| Compound | Space group | Method | Result |
|---|---|---|---|
| tetragonal Al1 C1 Hf2 Ti1 | P4/mmm, tetragonal | r²SCAN | ε2 at 3 eV excluding the intraband (Drude) term 26; ε2 at 5 eV excluding the intraband (Drude) term 8.2 |
| tetragonal Ga1 Ni6 Zn1 | P4/mmm, tetragonal | r²SCAN | ε2 at 3 eV excluding the intraband (Drude) term 8.9; ε2 at 5 eV excluding the intraband (Drude) term 7.1 |
| monoclinic Co1 Hf3 Te1 | P2₁/m, monoclinic | r²SCAN | ε2 at 3 eV excluding the intraband (Drude) term 14; ε2 at 5 eV excluding the intraband (Drude) term 11 |
| tetragonal Hf5 Zn1 | P4/mmm, tetragonal | r²SCAN | ε2 at 3 eV excluding the intraband (Drude) term 13; ε2 at 5 eV excluding the intraband (Drude) term 8.9 |
| monoclinic Al3 Rh1 Zn1 | P2₁/c, monoclinic | r²SCAN | ε2 at 3 eV excluding the intraband (Drude) term 24; ε2 at 5 eV excluding the intraband (Drude) term 11 |
| monoclinic Ca2 N5 W2 | C2/m, monoclinic | r²SCAN | ε2 at 3 eV excluding the intraband (Drude) term 4.7; ε2 at 5 eV excluding the intraband (Drude) term 6.3 |
| monoclinic Ga2 In5 Sn5 | C2/m, monoclinic | r²SCAN | ε2 at 0.5 eV excluding the intraband (Drude) term 228; ε2 at 0.75 eV excluding the intraband (Drude) term 117; ε2 at 1 eV excluding the intraband (Drude) term 76; ε2 at 1.25 eV excluding the intraband (Drude) term 51; ε2 at 1.5 eV excluding the intraband (Drude) term 36; ε2 at 2 eV excluding the intraband (Drude) term 20 |
| orthorhombic N4 Pd1 Ti6 | Cmcm, orthorhombic | r²SCAN | ε2 at 0.5 eV excluding the intraband (Drude) term 105; ε2 at 0.75 eV excluding the intraband (Drude) term 57; ε2 at 1 eV excluding the intraband (Drude) term 36; ε2 at 1.25 eV excluding the intraband (Drude) term 30; ε2 at 1.5 eV excluding the intraband (Drude) term 25; ε2 at 2 eV excluding the intraband (Drude) term 17 |